{"compound": "ilmenite AgSbO3", "space_group": "R-3", "method": "AFQMC on cohesion (with the RPA's size correction)", "atomisation energy per atom calculated with AFQMC [eV/atom]": 3.88, "fraction of the cohesive energy due to electron correlation [%]": 55}
{"compound": "rubidium thallium oxide (RbTlO2)", "space_group": "R-3m", "method": "AFQMC on cohesion (with the RPA's size correction)", "atomisation energy per atom calculated with AFQMC [eV/atom]": 3.33, "fraction of the cohesive energy due to electron correlation [%]": 63}
{"compound": "CsCuO", "space_group": "Cmcm", "method": "AFQMC on cohesion (with the RPA's size correction)", "atomisation energy per atom calculated with AFQMC [eV/atom]": 3.46, "fraction of the cohesive energy due to electron correlation [%]": 56}
{"compound": "sodium calcium nitride (NaCaN)", "space_group": "F-43m", "method": "AFQMC on cohesion (with the RPA's size correction)", "atomisation energy per atom calculated with AFQMC [eV/atom]": 2.96, "fraction of the cohesive energy due to electron correlation [%]": 58}
{"compound": "rock-salt BaS", "space_group": "Fm-3m", "method": "AFQMC on cohesion (with the RPA's size correction)", "atomisation energy per atom calculated with AFQMC [eV/atom]": 4.90, "fraction of the cohesive energy due to electron correlation [%]": 28, "observed": "cohesive energy = 918 kJ/mol (heats of formation)"}
{"compound": "C1 Ca1 N2", "space_group": "Pnnm", "method": "AFQMC on cohesion (with the RPA's size correction)", "atomisation energy per atom calculated with AFQMC [eV/atom]": 5.70, "fraction of the cohesive energy due to electron correlation [%]": 37}
{"compound": "cristobalite-like GeSe2", "space_group": "I-42d", "method": "AFQMC on cohesion (with the RPA's size correction)", "atomisation energy per atom calculated with AFQMC [eV/atom]": 3.39, "fraction of the cohesive energy due to electron correlation [%]": 52, "observed": "GeSe2 (phase not stated): cohesive energy = 3.14 eV per atom (heats of formation)"}
{"compound": "PbBr2", "space_group": "Fm-3m", "method": "AFQMC on cohesion (with the RPA's size correction)", "atomisation energy per atom calculated with AFQMC [eV/atom]": 3.00, "fraction of the cohesive energy due to electron correlation [%]": 43, "observed": "PbBr2 (Pnma): cohesive energy = 167.6 kcal/mol, or 2.423 eV per atom (298 K)"}
{"compound": "InBr", "space_group": "P4mm", "method": "AFQMC on cohesion (with the RPA's size correction)", "atomisation energy per atom calculated with AFQMC [eV/atom]": 2.75, "fraction of the cohesive energy due to electron correlation [%]": 45}
{"compound": "B1 Be1 Li1 O3", "space_group": "P2_1", "method": "AFQMC on cohesion (with the RPA's size correction)", "atomisation energy per atom calculated with AFQMC [eV/atom]": 6.01, "fraction of the cohesive energy due to electron correlation [%]": 27}
{"compound": "Be1 Li2 O4 Si1", "space_group": "I-4", "method": "AFQMC on cohesion (with the RPA's size correction)", "atomisation energy per atom calculated with AFQMC [eV/atom]": 5.70, "fraction of the cohesive energy due to electron correlation [%]": 28}
{"compound": "delafossite AgInO2", "space_group": "R-3m", "method": "AFQMC on cohesion (with the RPA's size correction)", "atomisation energy per atom calculated with AFQMC [eV/atom]": 4.00, "fraction of the cohesive energy due to electron correlation [%]": 50}
{"compound": "rock-salt AgBr", "space_group": "Fm-3m", "method": "AFQMC on cohesion (with the RPA's size correction)", "atomisation energy per atom calculated with AFQMC [eV/atom]": 2.65, "fraction of the cohesive energy due to electron correlation [%]": 42, "observed": "cohesive energy = 2.55 eV per atom"}
{"compound": "CsCl-type TlI", "space_group": "Pm-3m", "method": "AFQMC on cohesion (with the RPA's size correction)", "atomisation energy per atom calculated with AFQMC [eV/atom]": 2.63, "fraction of the cohesive energy due to electron correlation [%]": 49, "observed": "cohesive energy = 2.14 eV per atom (CsCl type)"}
{"compound": "cesium rubidium phosphide (CsRb2P)", "space_group": "Fm-3m", "method": "AFQMC on cohesion (with the RPA's size correction)", "atomisation energy per atom calculated with AFQMC [eV/atom]": 1.72, "fraction of the cohesive energy due to electron correlation [%]": 73}
{"compound": "CsCl-type CsBr", "space_group": "Pm-3m", "method": "AFQMC on cohesion (with the RPA's size correction)", "atomisation energy per atom calculated with AFQMC [eV/atom]": 3.14, "fraction of the cohesive energy due to electron correlation [%]": 28, "observed": "cohesive energy = 3.05 eV per atom (from formation heats)"}
{"compound": "chalcopyrite-type NaPN2", "method": "AFQMC on cohesion (with the RPA's size correction)", "atomisation energy per atom calculated with AFQMC [eV/atom]": 4.34, "fraction of the cohesive energy due to electron correlation [%]": 48}
{"compound": "lithium arsenide (LiAs)", "space_group": "P2_1/c", "method": "AFQMC on cohesion (with the RPA's size correction)", "atomisation energy per atom calculated with AFQMC [eV/atom]": 2.85, "fraction of the cohesive energy due to electron correlation [%]": 53}
{"compound": "Ag1 O6 Sb1 Te1", "space_group": "P312", "method": "AFQMC on cohesion (with the RPA's size correction)", "atomisation energy per atom calculated with AFQMC [eV/atom]": 3.78, "fraction of the cohesive energy due to electron correlation [%]": 61}
{"compound": "silver copper chloride (AgCuCl2)", "space_group": "R3m", "method": "AFQMC on cohesion (with the RPA's size correction)", "atomisation energy per atom calculated with AFQMC [eV/atom]": 2.93, "fraction of the cohesive energy due to electron correlation [%]": 42}
{"compound": "rubidium potassium sulfide (RbKS)", "space_group": "Pnma", "method": "AFQMC on cohesion (with the RPA's size correction)", "atomisation energy per atom calculated with AFQMC [eV/atom]": 2.79, "fraction of the cohesive energy due to electron correlation [%]": 37}
{"compound": "rock-salt CsF", "space_group": "Fm-3m", "method": "AFQMC on cohesion (with the RPA's size correction)", "atomisation energy per atom calculated with AFQMC [eV/atom]": 3.72, "fraction of the cohesive energy due to electron correlation [%]": 34, "observed": "cohesive energy = 688 kJ/mol (atomization energy of the solid, per formula unit)"}
{"compound": "Ca1 Ge1 Se2", "space_group": "Pm", "method": "AFQMC on cohesion (with the RPA's size correction)", "atomisation energy per atom calculated with AFQMC [eV/atom]": 3.94, "fraction of the cohesive energy due to electron correlation [%]": 40}
{"compound": "aluminum antimonide (AlSb)", "space_group": "F-43m", "method": "AFQMC on cohesion (with the RPA's size correction)", "atomisation energy per atom calculated with AFQMC [eV/atom]": 3.48, "fraction of the cohesive energy due to electron correlation [%]": 46, "observed": "cohesive energy = 160 kcal/mol"}
{"compound": "zabuyelite (Li2CO3)", "space_group": "C2/c", "method": "AFQMC on cohesion (with the RPA's size correction)", "atomisation energy per atom calculated with AFQMC [eV/atom]": 5.23, "fraction of the cohesive energy due to electron correlation [%]": 33}
{"compound": "Cs3InH6", "space_group": "R-3m", "method": "AFQMC on cohesion (with the RPA's size correction)", "atomisation energy per atom calculated with AFQMC [eV/atom]": 2.03, "fraction of the cohesive energy due to electron correlation [%]": 34}
{"compound": "Br1 H1 O1 Sr1", "space_group": "C2/m", "method": "AFQMC on cohesion (with the RPA's size correction)", "atomisation energy per atom calculated with AFQMC [eV/atom]": 4.28, "fraction of the cohesive energy due to electron correlation [%]": 28}
{"compound": "delafossite AgAlO2", "space_group": "R-3m", "method": "AFQMC on cohesion (with the RPA's size correction)", "atomisation energy per atom calculated with AFQMC [eV/atom]": 5.17, "fraction of the cohesive energy due to electron correlation [%]": 39}
{"compound": "sodium lithium zinc oxide (NaLiZnO2)", "space_group": "P3m1", "method": "AFQMC on cohesion (with the RPA's size correction)", "atomisation energy per atom calculated with AFQMC [eV/atom]": 3.71, "fraction of the cohesive energy due to electron correlation [%]": 40}
{"compound": "calcium aluminum oxide (Ca3Al2O6)", "space_group": "I4/mmm", "method": "AFQMC on cohesion (with the RPA's size correction)", "atomisation energy per atom calculated with AFQMC [eV/atom]": 5.89, "fraction of the cohesive energy due to electron correlation [%]": 31}
{"compound": "ZnAs2", "space_group": "I4122", "method": "AFQMC on cohesion (with the RPA's size correction)", "atomisation energy per atom calculated with AFQMC [eV/atom]": 2.51, "fraction of the cohesive energy due to electron correlation [%]": 70}
{"compound": "Al1 O4 P1", "space_group": "I-4", "method": "AFQMC on cohesion (with the RPA's size correction)", "atomisation energy per atom calculated with AFQMC [eV/atom]": 5.91, "fraction of the cohesive energy due to electron correlation [%]": 32}